At the ωB97M-V/SMD//B3LYP-D4 with no outer waters level, aqueous-phase [Cu(NH2OH)(OH)(H2O)3]+ (square pyramidal, doublet, ligand bound by 1 amine N, protonated at O on N; ligand, in any protonation state: hydroxylamine) shows a Wiberg bond order from Cu to the ligand's amine N of 0.25, a Wiberg bond order from Cu to hydroxide of 0.32, a lowest Wiberg bond order from Cu to water of 0.07 and a highest Wiberg bond order from Cu to water of 0.16. According to ωB97M-V/SMD//B3LYP-D4 with no outer waters, aqueous-phase [Cu(NH2OH)(H2O)3]+ (roughly seesaw, singlet, ligand bound by 1 amine N, protonated at O on N; ligand, in any protonation state: hydroxylamine) has a Wiberg bond order from Cu to the ligand's amine N of 0.25, a lowest Wiberg bond order from Cu to water of 0.04 and a highest Wiberg bond order from Cu to water of 0.16. At the ωB97M-V/SMD//B3LYP-D4 with no outer waters level, [Cu(C5H8NO2)(H2O)] dissolved in water (distorted T-shaped, singlet, ligand bound by 1 amine N and 1 carboxyl O; ligand, in any protonation state: L-prolinate) shows a Wiberg bond order from Cu to the ligand's amine N of 0.23, a Wiberg bond order from Cu to the ligand's carboxyl O of 0.08 and a Wiberg bond order from Cu to water of 0.18.